Calculated properties

## zinc-blende GaSb (space group F-43m), Te on Sb's site
r2SCAN+rVV10 with HSE06 band edges results
remark: this method missed its lab check
maximum stable charge state, q_max: 1 e
q_min (lowest stable charge state): 0.00 e

## three-coordinated Si dangling-bond site (all three neighbours O) near the interface of SiO₂ on a Si(001) substrate, interface model 3, in the amorphous SiO₂, 3.6 Å away from interface 2
r2SCAN results
remark: one site in one model; shallow levels aren't counted
charge state stable for all Fermi levels in the Si band gap: 0.00 e

## 180° DW on (100) in o-ZrO₂ (Pca21), with the tetragonal pattern kept and the polar layers in register
HSE06 on r2SCAN+rVV10 geometries results
remark: not checked against measurements
EDW: 166.1 mJ/m²
barrier for the whole domain wall to move one step, with oxygen crossing the cation plane: 868.4 mJ/m²

## cubic CoAl (cobalt monoaluminide) (space group Pm-3m, No. 221), interstitial chlorine diffusion
RPBE on rescaled r2SCAN geometries results
remark: not checked against measurements; run without spin, though r2SCAN would give the crystal moments; the small cell strains the interstitial, raising its energy; the small cell strains the saddle, raising its energy
migration energy for three-dimensional diffusion excluding zero-point energy: 0.27 eV
3D diffusion barrier with r2SCAN zero-point correction: 0.26 eV

## the reaction SiH2Cl* → SiH2* + Cl* on Co/Si-terminated CoSi(100)
rev-vdW-DF2 results
silicon-chlorine distance in the activated complex (bond being broken): 2.73 Å
abs(ν_imag) at the TS, rigid slab: 61 cm⁻¹
Q_ads^TS (Bader, net): -0.23 e
ΔZPE‡ (forward): -0.02 eV

## the reaction Mo((CH3)3CN)2(N(CH3)2)2* + O* → Mo(CH3C(CH2)(CH3)N)((CH3)3CN)(N(CH3)2)2* + OH* on Mo(321)
optB88-vdW//rev-vdW-DF2 results
remark: the same calculation in rev-vdW-DF2 missed its lab check
activation barrier with respect to the separately adsorbed reactants: 1.93 eV

## initially bare TiN(100), then modified (N replaced by O: 8.4 per nm²), recoil ejection of O from the surface, O sitting 0.18 Å below the top atom, 5-fold coordinated to substrate Ti, kicked straight out along the normal, lateral cell area 0.71 nm², 0 K
r2SCAN molecular dynamics results
remark: not checked against measurements; from the kinematics of one elastic head-on hit from behind, so not a sputtering threshold
minimum He ion energy needed to transfer the threshold recoil energy: 14.5 eV
minimum Ne ion energy needed to transfer the threshold recoil energy: 9.42 eV
minimum Ar ion energy needed to transfer the threshold recoil energy: 11.4 eV
minimum Kr ion energy needed to transfer the threshold recoil energy: 17.3 eV
minimum Xe ion energy needed to transfer the threshold recoil energy: 24.0 eV
min. e-beam energy for threshold recoil: 63.8 keV

## CH3NCH2 adsorbed on Rh(111)
RPBE//rev-vdW-DF2 results
remark: the same calculation in rev-vdW-DF2 missed its lab check on binding energies
harmonic free energy of adsorption at 10 Pa and 200 °C: 0.71 eV
harmonic free energy of adsorption at 10 Pa and 300 °C: 0.99 eV
harmonic free energy of adsorption at 10 Pa and 400 °C: 1.26 eV

## pristine rutile TiO₂(110), etch step HBr(g) → Br (on 1 Ti) + H (on 1 O) (HBr splitting its H-Br bond, starting over Ti and O), surface area of 1.15 nm² per cell
RPBE//r2SCAN+rVV10 results
remark: not checked against measurements; sensitive to the slab's thickness
reaction energy from the separated reactants to the product: -0.74 eV

## the reaction SiBr2CH3* → SiBrCH3* + Br* on Si-terminated TiSi(210) (axes b < c < a)
optB88-vdW//rev-vdW-DF2 results
remark: the same calculation in rev-vdW-DF2 missed its lab check
transition-state energy relative to the adsorbed reactant: 0.07 eV

## amorphous Al2O3 between W(110) electrodes with 6.2 more O per nm², W atom (bonded to 13 W at 2.71 to 3.23 Å and 1 Al at 2.73 Å; bonded to the added Al; 2.2 Å into the electrode from the electrode's outer plane) at Al on W's site (in the electrode's outer plane) in a stack
PBEsol ΔSCF on r2SCAN geometries results
remark: atoms' shifts narrowly missed their lab check; one small model of the interface; the stack has a lower, rebuilt form; includes a wider rearrangement of the stack
ΔEB(W 4f) relative to the same atom in the defect-free system: -0.16 eV
W 4f binding-energy shift excluding final-state screening, vs. the same atom with no defect: -0.13 eV
core-hole screening contribution to the W 4f shift with respect to the same atom in the absence of the defect: -0.03 eV

## interstitial oxygen close to the interface of amorphous Al₂O₃ with the (001) face of In₂O₃ in the bixbyite structure, interface 2, depth 1.9 Å into a-Al₂O₃, CN(Al) = 2 and CN(In) = 1 for charge +2, CN(Al) = 4 for charge -2
HSE06 results
remark: one site in one model; the defect moves or rebonds away from this site; its depth differs with its charge; this method missed its lab check
isotropic HFCC (17O) of the atom with the largest spin population, charge state -1: -47.2 MHz

## the gas-phase ion-pair formation e⁻ + Hf(NEt2) → Hf⁺ + NEt2⁻ + e⁻
CCSD(T)//ωB97X-D3(BJ) results
remark: not checked against measurements; an atom's spin-orbit lowering may be too small
thermodynamic threshold energy at 0 K: 9.69 eV

## formation of MoO(NH₂)* and H₂O* from MoO(H₂O)(NH₂)* on the Mo/N-terminated (001) facet of β-phase Mo₂N
harmonic transition-state theory on r2SCAN+rVV10//rev-vdW-DF2 results
remark: the same calculation in rev-vdW-DF2 missed its lab check on barriers; the saddle is mainly another motion than the bond's breaking
log10(k1/s⁻¹), forward step, T = 200 °C: 9.3
log10(k1/s⁻¹), forward step, T = 300 °C: 10.0
log10(k1/s⁻¹), forward step, T = 400 °C: 10.5
log10(k_rev/s⁻¹) at 300 °C, per site at unit coverages: 9.3

## cyclo[C(CHCH)CHCHCHCH]* → cyclo[C(CHCH)CCHCHCH]* + H* on Ir(211)
optB88-vdW//rev-vdW-DF2 results
remark: not checked against measurements
ΔrE for separately adsorbed species: -0.11 eV

## Si-Si bond cleavage in Si(OH)₂F-SiH₃ (a cluster model of silicon) by F⁻ in aqueous solution, microsolvated by 3 extra waters, 1 mol/L etchant, associative route
ωB97M-V/C-PCM//B3LYP-D4 results
remark: this method missed its lab check; in ωB97M-V/SMD it lies below a neighboring minimum, so is no barrier from that side
free energy of the H-transfer transition state TS3 relative to the isolated reactants at 25 °C: 20.0 kJ/mol

## InGaZnO₄ in a low-density amorphous state at 5.24 g/cm³, Zn atom (bonded to 3 O and 1 H; to 4 O without the defect; 1.76 Å from the defect) at an O vacancy holding one H (charge -1; as H on metal; the missing O was bonded to 1 In, 1 Ga and 1 Zn; nearest metals Ga at 1.8 Å, Zn at 2.1 Å, In at 2.3 Å, Zn at 2.9 Å and Zn at 3.2 Å)
r2SCAN results
remark: such values missed their lab check; a learned potential made the glass; it may ionize in a larger cell; metals trap two of the electrons, and in HSE06 such forms are almost never as stable as charge +1
⁶⁷Zn quadrupole coupling constant (C_Q): 24.1 MHz
electric field gradient asymmetry parameter: 0.28

## beta-Ga2O3 (space group C2/m), Cu on Ga's site, on the Ga site with 6 O neighbours at a mean 2.00 Å, net spin 3 μB at charge +1 and 2 μB at charge 0
HSE06 results
remark: from an extrapolated curve; such barriers missed their lab check, and real ones can be far lower
classical barrier for electron capture at charge state +1 (configuration-coordinate diagram): 1.30 eV
non-radiative electron-capture barrier by Marcus theory, starting from charge state +1: 1.96 eV

## 1 ML H(fcc)/Ru(0001), N atom (in C2H7N, which has no bond to the surface; bonded to H and 2 C) of reacted Sn(NMe2)4 (split into C6H18N3Sn (on Ru) and C2H7N (with H from the slab, with no bond to the surface)), coverage = 0.99/nm2
PBEsol ΔSCF on r2SCAN+rVV10 geometries results
remark: its lab check passed, but had no case like this; other products may be lower; a charge-transfer final state, so the main line may lie higher
N 1s core-electron binding energy (CEBE) from EF on a scale anchored to one measured line: 398.81 eV

## monoclinic LaRuSi₂ (space group P2₁/m, No. 11), after r2SCAN structural relaxation, unit cell with b < a < c
HSE06 results
vF (Fermi-surface average): 5.98 ×10⁵ m/s

## La-doped antipolar orthorhombic Pbca Hf₀.₅Zr₀.₅O₂ with 6.25% La on the cation sites and 1.56% charge-compensating O vacancies on the O sites, -1% biaxial strain relative to the polar phase's (001) plane, lowest-energy orientation for this phase, one Hf₁₅Zr₁₅La₂O₆₃ SQS cell
PBEsol results
remark: not checked against measurements
energy relative to the polar orthorhombic Pca2_1 film: -12.0 meV per formula unit

## gas-phase oxygen transfer Ir(acac) + N2O → IrO(acac) + N2, acac: acetylacetonate
PBE0-D3(BJ)//ωB97X-D3(BJ) results
remark: the same calculation in ωB97M-V missed its lab check on transition metals' reaction enthalpies; strong spin-orbit coupling is left out
298 K reaction enthalpy: -304.1 kJ/mol

## zinc-blende GeSi (space group F-43m), interstitial O, ordered model, neutral
PBEsol results
remark: from a small supercell, whose images affect the defect strongly
distance between O and its nearest Si neighbour: 1.63 Å
distance between O and its nearest Ge neighbour: 1.82 Å
O–Ge distance to the 2nd nearest Ge atom: 2.82 Å
O–Si distance to the 2nd nearest Si atom: 3.02 Å
3rd shortest O–Si interatomic distance: 3.04 Å

## free pair of neutral nickel and barium atoms, most stable electronic state found
scalar-relativistic r2SCAN results
highest occupied orbital eigenvalue εH at 0.3 Å: -4.05 eV
highest occupied orbital eigenvalue εH at 0.35 Å: -5.84 eV
highest occupied orbital eigenvalue εH at 0.4 Å: -1.72 eV
highest occupied orbital eigenvalue εH at 0.45 Å: -2.69 eV
highest occupied orbital eigenvalue εH at 0.5 Å: -3.63 eV
highest occupied orbital eigenvalue εH at 0.6 Å: -2.87 eV